Computed values

Sc15Ru20In4Ga(100) surface in I4/m, no. 87 by r2SCAN meta-GGA -> specific surface energy 1.98 J/m^2
LaFe6Pt2InSb24(11-20) surface in R-3, no. 148, treated as non-magnetic by r2SCAN meta-GGA (remark: may be polar) -> specific surface energy 0.97 J/m^2
Sc3AsSe3(310) surface in I4_132, no. 214 by r2SCAN+rVV10 -> specific surface energy 0.78 J/m^2
Al4W3Re2O21(100) surface in Pc, no. 7 by r2SCAN meta-GGA -> specific surface energy 1.02 J/m^2
InGaGeAs2(010) surface in Imm2, no. 44 by r2SCAN+rVV10 -> specific surface energy 0.74 J/m^2
ZrTc2Zn(100) surface in Fm-3m, no. 225 by r2SCAN+rVV10 -> specific surface energy 1.82 J/m^2
Sc6Mg2Zn(107) surface in I4/mmm, no. 139 by DFT-LDA -> specific surface energy 1.32 J/m^2
Zn2Pt3O8(100) surface in C2/m, no. 12 by r2SCAN meta-GGA -> specific surface energy 0.31 J/m^2